## NdBi$_2$CuO$_4$Cl$_2$ (space group I$\bar{4}$m2)
HSE06 results
remark: 4f levels left out
theoretical band gap: 1.88 eV

## BPH (space group Cm)
HSE06 results
theoretical minimum direct band gap: 2.97 eV

## MgIn4ON4 (space group Pmc21)
r2SCAN+rVV10 results
shear modulus of elasticity: 53 GPa
Young's modulus (Y): 140 GPa

## Pd$_7$Se$_2$ (space group P2$_1$/c)
r²SCAN results
ΔE$_f$: -0.17 eV atom⁻¹

## V$_9$S$_{16}$ (space group C2/m)
r²SCAN results
remark: the magnetic order is undecided
net spin moment: 0.52 μB per atom

## Nb$_4$N$_5$ (space group I4/m)
r²SCAN results
average surface energy γ$_{avg}$ of the Wulff particle: 1.40 J/m2
percentage area of the main crystallographic form in the equilibrium habit: 64 %
flatness of the equilibrium crystal shape: 1.04
elongation of the Wulff shape: 1
degree of sphericity of the equilibrium crystal habit: 0.82
nanoparticle formation energy (size 5 nm): -1.089 eV atom⁻¹

## ScZr$_2$NbC$_2$N$_2$ (space group R$\bar{3}$m)
r²SCAN results
compression modulus: 250 GPa

## Ta3GaSi5 (space group C2)
r²SCAN results
mean formation energy of a set of vacancies: 2.59 eV